We ran r²SCAN-D4//ωB97X-D3(BJ) on the gas-phase dissociation Ti(NMe2)(OH)3 → Ti(NMe2)(OH)2 + OH (remark: not checked against measurements) and found that its bond dissociation energy at 0 K is 4.70 eV. When the reaction H(g) → H(surface) on H-covered Al(110) at a coverage of 17.8 H atoms/nm², starting from the clean surface (simulation cell with a 0.90 nm² cross-section parallel to the surface) is calculated with rev-vdW-DF2//r²SCAN+rVV10 (remark: r2SCAN+rVV10 missed its lab check; a rebuilt layer, which a real surface needn't reach), the mean reaction energy (from zero up to this coverage) is -2.41 eV.